Simulation summary

Within optB88-vdW//rev-vdW-DF2, the elementary step Al(CH₃CH(CH₃)O)(C₂H₅)₂* → CH₃CH(CH₃)O* + Al(C₂H₅)₂* on Al₃Ti(110) with Al termination (remark: the same calculation in rev-vdW-DF2 missed its lab check; only an estimate, as no saddle converged; a reactant or product has no intact minimum) is found to have an ETS − E(gas-phase reactant) of -1.37 eV.
gaseous NiCp (name: (cyclopentadienyl)nickel) was studied in CCSD(T)//ωB97X-D3(BJ) (remark: not checked against measurements), where its vertical electron affinity EA_v equals 0.72 eV.
Within ωB97M-V/SMD//B3LYP-D4, the first transition state in the aqueous cleavage of the Si-N bond of Si(NHSiH3)3-NH2 (a cluster model of silicon nitride) by H2SO4 (3 further explicit waters, etchant at 1 mol/L, its parts already together, associative path; at this point: Si-O forms and H transfer) is found to have a Wiberg bond index of the Si–N bond to the leaving group of 0.45, an intrinsic atomic orbital (IAO) charge on the Si center of 1.71 e, a charge of the departing N atom in the intrinsic atomic orbital basis of -0.76 e and a Wiberg bond order (WBO) of the forming silicon–oxygen bond of 0.31.
the gas-phase reaction Mo2F10 → 2 MoF5 was studied in optB88-vdW//PBE0-D3(BJ) (remark: not checked against measurements; a ground state's spin is unsure), where its ΔHd at 298 K (dissociation) equals 104.9 kJ mol⁻¹.
gaseous ReO2(OMe) (name: methoxodioxorhenium) was studied in binary-encounter-Bethe (BEB) theory on Hartree-Fock orbitals with an ωB97M-V threshold (remark: not checked against measurements; Hartree-Fock's electronic state may differ from DFT's), where its total electron impact ionisation cross-section at 10 eV equals 0.0785 Å², its total electron impact ionisation cross-section at 12 eV equals 0.342 Å², its total electron impact ionisation cross-section at 15 eV equals 0.899 Å², its total electron impact ionisation cross-section at 20 eV equals 2.79 Å², its total electron impact ionisation cross-section at 30 eV equals 6.16 Å² and its total electron impact ionisation cross-section at 50 eV equals 9.35 Å².
Within r2SCAN + T-matrix and Boltzmann transport, H on O's site in wurtzite BeO (P63mc) (charge -1, H relaxed off the site, like an interstitial beside a vacancy, no free-carrier scattering, 1e20 defects/cm³) (remark: this method missed its lab check on dopants that give free carriers) is found to have a mean phonon-defect scattering rate at 3 THz (mass perturbation only) of 0.12 ns⁻¹, a mean phonon-defect scattering rate at 4 THz (mass perturbation only) of 0.36 ns⁻¹, a mean phonon-defect scattering rate at 6 THz (mass perturbation only) of 1.6 ns⁻¹, a mean phonon-defect scattering rate at 8 THz (mass perturbation only) of 4.3 ns⁻¹, a mean phonon-defect scattering rate at 12 THz (mass perturbation only) of 25 ns⁻¹ and a mean phonon-defect scattering rate at 16 THz (mass perturbation only) of 46 ns⁻¹.
Within RPBE//rev-vdW-DF2, SiO adsorbed at the (011) face of IrSi with Si termination (axis convention b < a < c) (remark: the same calculation in rev-vdW-DF2 missed its lab check) is found to have an E_ads (negative if bound) of -2.66 eV and a formation energy relative to H₂O(g), SiH₄(g) and H₂(g) of -1.30 eV.
Within r2SCAN ΔSCF on r2SCAN+rVV10 geometries, a Hf atom (in Cl2HHfO2; bonded to 2 O and 2 Cl, and to 2 O of the surface) of the adsorbed product of the step O-HfCl3* + H2O2 → O-HfCl2(OOH)* + HCl (earlier: HfCl4 binds at O-H and loses Cl as HCl) on OH-terminated α-cristobalite SiO₂(101) bearing 4.9 single Si–OH groups per square nanometer (surface coverage 0.61 nm⁻²) (remark: not checked against measurements; the product may have lower forms; less sure for a transition metal in a compound) is found to have a Hf 4f7/2 CLS relative to Hf coordinated to 4 Cl in an isolated HfCl₄ molecule of -1.04 eV, a Hf 4f7/2 CLS in the initial-state approximation, relative to Hf bonded to 4 Cl in an isolated HfCl₄ molecule of -0.55 eV and a screening contribution to the Hf 4f7/2 binding energy shift with respect to Hf bound to 4 Cl atoms in gaseous HfCl₄ of -0.49 eV.
The mean line of the regular Si atoms inside the Si in a stack of Al₂O₃ on (001) silicon was studied in PBEsol on HSE06 geometries (remark: one small model of the interface; the frozen core made Si's shifts 12% too large in test molecules), where its standard deviation of the initial-state Si 2p core-level shift across atoms equals 0.08 eV.
Within r2SCAN with semicore states, a Ga atom (bonded to 5 O at 1.83 to 2.08 Å) in amorphous oxide with a metal composition of In:Ga:Zn = 1:2:1 (sample 1, generated by quenching, no defect introduced) (remark: such values missed their lab check; a learned potential made the glass) is found to have a ⁷¹Ga quadrupolar coupling constant C_Q of -19.1 MHz.
the gas-phase ion-pair formation e⁻ + RhCp(PF3) → RhCp⁺ + PF3⁻ + e⁻ was studied in r2SCAN-D4//ωB97X-D3(BJ) (remark: not checked against measurements; a ground state's spin is unsure), where its thermodynamic threshold (T = 0 K) equals 8.82 eV.
the aqueous cleavage of the Ge-O bond of GeH2(GeH3)-OH (a cluster model of germanium) by HF2⁻ (3 additional explicit water molecules, 1 M etchant, associative pathway, not the lowest path found) was studied in r2SCAN-D4/SMD//B3LYP-D4 (remark: this method missed its lab check; rough, as a constrained structure stands in for a saddle), where its maximum Gibbs energy rise from the reactants or any minimum to a later transition state at 25 °C equals 57.4 kJ mol⁻¹.
Within r2SCAN+rVV10, a full inhibitor layer of aniline (bound by aniline → C6H6N* + H*) on clean C54-TiSi₂(001) (grafting density 4.5 molecules/nm², 1.57 nm² simulation cell) (remark: this method missed its lab check on layers' densities and losses; the full layer is bonded otherwise than a lone molecule; the slab has a lower form) is found to have a mean reaction energy per molecule of -1.41 eV and an energy change on re-adsorption of the most loosely bound inhibitor molecule of -1.07 eV.
Cl_S substitutional impurity in free-standing monolayer SnS with a puckered honeycomb lattice was studied in r2SCAN+rVV10 with spin–orbit coupling (remark: depends on the cell's size; a carrier spreads over the cell; one charge is never the lowest in HSE06 (negative U); such values missed their lab check), where its (+1/0) thermodynamic transition level above the valence band edge equals 1.50 eV, its (+1/0) thermodynamic transition level below the conduction band edge equals 0.29 eV, its (+1/0) charge transition level relative to the vacuum level equals -3.46 eV, its (0/-1) thermodynamic transition level above the valence band edge equals 1.61 eV, its (0/-1) thermodynamic transition level below the conduction band edge equals 0.17 eV and its (0/-1) charge transition level relative to the vacuum level equals -3.35 eV.
Within harmonic transition-state theory on rev-vdW-DF2, the reaction Ru(dmbd)(CO)* → Ru(dmbd)* + CO* on Ru(10-11) (dmbd: 2,3-dimethylbutadiene) (remark: this method missed its lab check on barriers) is found to have a log10 of the forward rate constant in s⁻¹ at 200 °C of 9.4, a log10 of the forward rate constant in s⁻¹ at 300 °C of 10.1, a log10 of the forward rate constant in s⁻¹ at 400 °C of 10.7 and a lg(k_rev/s⁻¹) at 300 °C, site-normalised, unit coverages of 10.2.
Within ωB97X-D3(BJ), gaseous Rh(OAc) (name: (acetato)rhodium) is found to have a net atomic charge of rhodium in the Hirshfeld scheme of 0.41 e, a Hirshfeld charge on the acetato ligand of -0.41 e, a spin population (Hirshfeld) of the rhodium atom of 1.86 and a Hirshfeld spin population on the acetato ligand of 0.14.
A Ga atom (bonded to 4 O; 2.71 Å from the defect) at interstitial H (charge -1; as a hydroxyl; nearest metals Zn at 2.5 Å, Ga at 2.7 Å, Ga at 2.8 Å, Zn at 2.8 Å and In at 2.9 Å) in amorphous InGaZnO₄ quenched at 3 K/ps was studied in HSE06 on r2SCAN geometries (remark: such values missed their lab check; a learned potential made the glass; metals trap two of the electrons, and in HSE06 such forms are almost never as stable as charge +1), where its ⁷¹Ga quadrupolar coupling constant C_Q equals 27.7 MHz.
Within ωB97X-D3(BJ) (ωB97X-V for some structures), the reactant complex of the gas-phase oxidative addition Ru(PhEt) + HI → RuH(PhEt)I (triplet; PhEt: ethylbenzene) is found to have an entropy relative to the separated reactants at 298 K and 1 bar of -127.4 J/(mol K).
A surface Si atom (bonded to 4 Ni and Si, and to O of the adsorbate; level with the adsorbate-free surface's top heavy atom) beside intact adsorbed W(CO)6 on clean NiSi(010) surface (indexed in Pnma with b as the shortest axis) (surface coverage 0.89 nm⁻²) was studied in PBEsol ΔSCF on r2SCAN+rVV10 geometries (remark: its lab check passed, but had no case like this; the thin slab distorts; the surface is metastable, as it has a lower form; a bond of the surface opens), where its Si 2p3/2 core-electron binding energy (CEBE) from EF on a scale anchored to one measured line equals 100.06 eV and its ΔEB(Si 2p3/2) relative to the substrate line equals 0.30 eV.
Within transition-state theory with Eckart tunneling on ωB97M-V//ωB97X-D3(BJ), the vapor-phase ligand metathesis of GaF₃ with BH₃ giving GaHF₂ and BH₂F (remark: not checked against measurements; in ωB97M-V at 300 °C it's limited by collisions, so only an upper bound; overstated, as the saddle lies below the reactants) is found to have a log₁₀ of the rate coefficient in cm³ molecule⁻¹ s⁻¹ at 100 °C in the high-pressure limit of -9.2, a log₁₀ of the rate coefficient in cm³ molecule⁻¹ s⁻¹ at 200 °C in the high-pressure limit of -9.2, a log₁₀ of the rate coefficient in cm³ molecule⁻¹ s⁻¹ at 300 °C in the high-pressure limit of -9.1 and a log₁₀ of the rate coefficient in cm³ molecule⁻¹ s⁻¹ at 400 °C in the high-pressure limit of -9.1.
Within rev-vdW-DF2, cyclo[CH(O)CH₂CHCHCHCH]_ad + O_ad → cyclo[CCH₂CH(O)CHCHCH]_ad + OH_ad on the (110) surface of Mo is found to have a dTS(C-H), breaking bond of 1.60 Å, a H-O separation at the saddle point for the nascent bond of 1.23 Å, a rigid-slab imaginary frequency at the first-order saddle point, given as a positive number of 1477 cm⁻¹, a net Bader charge of the adsorbate at the transition state of -2.49 e and a ΔZPE‡ (forward) of -0.13 eV.
Within r2SCAN-D4//ωB97X-D3(BJ), gaseous NiBr (name: nickel monobromide) (remark: not checked against measurements; the double hybrid and the other functionals disagree; a ground state's spin is unsure; an electronic state is unsure; not a one-electron transition, so may not be a spectrum's first strong band) is found to have an anion vertical electron detachment energy (VEDE) of 1.84 eV.
Within optB88-vdW//rev-vdW-DF2, decomposition of adsorbed CH₂CCHC to adsorbed CH₂C and adsorbed CHC on the Ir(111) surface (remark: the same calculation in rev-vdW-DF2 missed its lab check) is found to have an ETS − EIS, with the adsorbed reactant as initial state of 1.48 eV.
Within r2SCAN+rVV10, the reaction Sn* + F* + SiCl4(g) → SnCl* + SiFCl3(g) at a top Sn atom (originally bonded to 5 O and 1 F) on fluorinated rutile SnO₂(110) (9.3 F/nm²) (in-plane supercell area: 1.29 nm2) (remark: not checked against measurements; sensitive to the slab's thickness) is found to have a reaction energy of the ligand's uptake of -0.77 eV.